First-principles data

formula & space group & theory & result \\
\hline
In3BN4 & Cmc2_1 & DFT (LDA) & average electron effective mass 0.10 m₀ \\
pyrochlore Lu2Zr2O7 & Fd-3m & DFT (PBE) & formation enthalpy -3.41 eV atom⁻¹ \\
TiNbCoAl5 & P4/mmm & RPBE & atomic volume 15.5 Å^3/atom \\
Cr3Tl2Se6O18 & P1 & DFT (r2SCAN) & max. atomic spin moment ms 3.610 Bohr magnetons \\